Simulation summary

According to HSE06, V_Cl^{×} (6-fold site) in rubidium sodium iridium chloride Rb2NaIrCl6 (I4/m) (pure-element reservoirs, 30-atom supercell) (remark: doubtful: it includes the strain energy of another functional's geometry) has a defect formation enthalpy ΔHf of 2.7 eV.

According to GGA-PBEsol, the (1 1 0) surface of lanthanum nickel oxide La2Ni2O5 (P4_2/m) (9.3 Å thick) has a surface energy per unit area of 1.2 J/m2.

At the LDA level, V_Ni^{×} in Ti-Fe-Ni-Al compound TiFeNiAl (F-43m) (32 atoms/cell) shows a density of states within about 0.4 eV of the Fermi energy of 0.670 states/eV per atom, an electron spin polarization in an energy window around EF of 0.66 % and a net spin magnetisation per cell of 0.248 Bohr magnetons.

According to HSE03+SOC, In_Al in A15 V3Al (25% In-doped) has a density of states within about 0.4 eV of the Fermi energy of 1.036 states/eV per atom.

According to r²SCAN, V_Pd^{×} in Ir-Pd-Zn compound Ir2PdZn4 (I4/mmm) (28 atoms/cell) has a density of states within about 0.4 eV of the Fermi energy of 0.272 states/eV per atom.

At the MACE-MPA-0 (machine-learned potential) level, Ge_i^{×} in Ge1 Mn4 S8 (R-3m) (pure-element reservoirs, 26-atom supercell) (remark: doubtful: it relaxed to a cell whose proportions differ from the given one's by over 8%) shows a defect formation enthalpy ΔHf of 0.5 eV.

According to LDA, Sc2Hf2N3 (C2/m) (remark: doubtful: it includes the strain energy of another functional's geometry) has a formation enthalpy of -2.2 eV/atom.

According to LDA, O substituting for F in TlMnAlF6 (P312) (1 in 18) has a net spin magnetisation per cell of 14 Bohr magnetons and a maximum site-projected spin moment of 4.858 Bohr magnetons.